First-principles data

crystal & system & theory & remark & thermochemical threshold energy at 0 K [eV] \\
\hline
gas-phase dissociative electron attachment e⁻ + InCl(NEtMe) → In(NEtMe)⁻ + Cl & - & B2GP-PLYP-D3(BJ)//ωB97X-D3(BJ) & not checked against measurements & 2.29 \\
gas-phase dissociative ionization e⁻ + Ni(EtCp) → Ni⁺ + EtCp + 2 e⁻ & - & B2GP-PLYP-D3(BJ)//ωB97X-D3(BJ) & not checked against measurements & 10.43 \\
gas-phase dissociative electron attachment e⁻ + SiMe(SH) → SiMe⁻ + SH & - & PBE0-D3(BJ)//ωB97X-D3(BJ) & not checked against measurements & 2.87 \\
gas-phase ion-pair formation e⁻ + SnMe3(CH2tBu) → SnMe3⁻ + CH2tBu⁺ (rearranged) + e⁻ & - & r²SCAN-D4//ωB97X-D3(BJ) & not checked against measurements & 7.53 \\
the gas-phase dissociative electron attachment e⁻ + Mo(NH2) → Mo + NH2⁻ & - & ωB97M-V//ωB97X-D3(BJ) & not checked against measurements; a structure keeps a stray imaginary mode & 2.09 \\
gas-phase reaction e + P$_2$H$_4$ → PH$_2$PH + H⁺ + 2e & parent molecule: diphosphane & PBE0-D3(BJ)//ωB97X-D3(BJ) & not checked against measurements & 16.82 \\
ion-pair production in the gas phase (e + HfCl$_2$I → HfCl$_2$⁺ + I⁻ + e) & - & PBE0-D3(BJ)//ωB97X-D3(BJ) & not checked against measurements & 8.19 \\
ion-pair production in the gas phase (e + SeS$_2$ → SeS⁺ + S⁻ + e) & - & ωB97M-V//ωB97X-D3(BJ) & not checked against measurements; spin-contaminated & 9.26 \\
gas-phase PH$_3$⁺ formation via e⁻ + NiCl$_2$(PH$_3$) → NiCl$_2$ + PH$_3$⁺ + 2e⁻ & - & r²SCAN-D4//ωB97X-D3(BJ) & not checked against measurements & 10.56 \\
gas-phase dissociative ionization e⁻ + HfF2(NMe2) → HfF2 + NMe2⁺ + 2 e⁻ & - & r²SCAN-D4//ωB97X-D3(BJ) & not checked against measurements; the spin-orbit correction may lower a closed shell slightly too much; a ground state's spin is unsure; the ion is taken intact, though it has a lower isomer & 12.65 \\
gas-phase ion-pair formation e⁻ + BiPh2 → BiPh⁺ + Ph⁻ + e⁻ & - & ωB97M-V//ωB97X-D3(BJ) & not checked against measurements & 8.41 \\
fragmentation of gaseous ReO$_3$(NH$_2$) into ReO$_3$ and NH$_2$⁻ upon electron capture & - & CCSD(T)//ωB97X-D3(BJ) & not checked against measurements; some of this molecule's thresholds have a large triples correction & 3.22 \\
gas-phase dissociative attachment (e + GeH$_2$(SiH$_3$) → SiH$_3$ + GeH$_2$⁻) & - & ωB97M-V//ωB97X-D3(BJ) & not checked against measurements & 1.01 \\
dissociative ionization of gaseous GeCl$_3$(NH$_2$) to GeCl$_3$⁺ + NH$_2$ + 2e⁻ by electron impact & - & r²SCAN-D4//ωB97X-D3(BJ) & not checked against measurements & 11.88 \\
gas-phase dissociative ionization e⁻ + Se(SMe)2 → Se(SMe) + SMe⁺ + 2 e⁻ & - & CCSD(T)//ωB97X-D3(BJ) & not checked against measurements & 11.33 \\
neutral F loss channel in DEA to gaseous CHF$_2$CF$_2$CH$_2$F leaving CHF$_2$CFCH$_2$F⁻ as a loosely bound complex & parent molecule: 1,1,2,2,3-pentafluoropropane & CCSD(T)//ωB97X-D3(BJ) & not checked against measurements & 2.29 \\